- SiO2 (amorphous) on Ga2O3(001) (β phase), mean line of the regular Ga atoms inside the β-Ga2O3 in a stack: PBEsol on HSE06 geometries (remark: one small model of the interface) standard deviation over atoms of the initial-state Ga 2p shift 0.24 eV